First-principles data

NaS (P-1) (on the lattice of NaSe) was studied in evGW@r2SCAN, where its calculated E_g (direct) equals 4.742 eV. Within HSE, CdSn2I6 (C2/m) (-0.5% uniaxial strain along [100]) is found to have a calculated bandgap of 2.2 eV. tetragonal InAgCu2Sn8 (#139) was studied in optB86b-vdW (remark: doubtful: it includes the strain energy of another functional's geometry), where its ΔE_f equals 0.0 eV atom⁻¹. tetragonal ScPdGa5 (#123) was studied in HISS, where its D(E) averaged from about 0.2 eV below to about 0.2 eV above E_F equals 0.308 states/eV per atom. tetragonal Pt3AuZn4 (#123) was studied in DFT-LDA, where its calculated bandgap equals 0.0 eV. Within CHGNet 0.3.0 (machine-learned potential), monoclinic aluminium vanadate (#13) (remark: doubtful: the cell is unstable against strain in DFT) is found to have a bulk modulus K of 184 GPa. rhombohedral ordered Mg0.4Hg0.6S0.8Te0.2 (#160) was studied in HLE17, where its calculated bandgap equals 0.1 eV. Within rVV10, trigonal NbMoSe3Te (#156) is found to have a lowest Γ-point phonon frequency excluding acoustic modes (imaginary reported as negative) of 20.54 cm^-1. hexagonal PtIr2Cu3 (#187) (+2.25% biaxial strain in the (0001) plane) was studied in rev-vdW-DF2 (remark: doubtful), where its total energy per atom referenced to zero strain equals 18.51 meV atom⁻¹. orthorhombic NbRuIrCo (#47) (at 3 GPa) was studied in GGA-PBEsol (remark: without LO-TO splitting), where its highest-frequency Γ mode without LO–TO splitting equals 218 cm^-1. Within PET-OMat-S (machine-learned potential), orthorhombic ordered Mg0.5Cd0.5As2 (#22) (1 + 1 superlattice) is found to have a shear modulus (VRH average) of 14.90 GPa, a polycrystalline Young's modulus (Hill) of 38.90 GPa, a maximum phonon frequency at Γ (simulation cell) of 246.7 cm^-1, a VRH Poisson's ratio of 0.305, a longitudinal sound velocity v_l (polycrystalline) of 3.367 km/s and an aggregate shear-wave velocity V_S of 1.782 km/s. Fr2MnI2Cl4 (I4/mmm) (-0.5% biaxial strain in the (001) plane) was studied in HSE, where its net magnetization equals 0.3 μ_B/atom. Within MACE-MPA-0 (machine-learned potential), tetragonal HfZrN2O (#107) (+1% uniaxial strain along [110]) is found to have a total energy per atom referenced to zero strain of 1.068 meV atom⁻¹ and a longitudinal stress in uniaxial tension (+) or compression (−) of 1.924 GPa. tetragonal BeAg2SiS4 (#121) was studied in PBEsol+D3, where its orientationally averaged effective hole mass (harmonic average) equals 1.145 m₀. Within DFT-LDA, tetragonal Zr2Sn (#139) is found to have a calculated bandgap of 0.0 eV. Within GGA-PBEsol, Ta4V2N3 (C2/m) is found to have a ΔE_f of -1.0 eV atom⁻¹.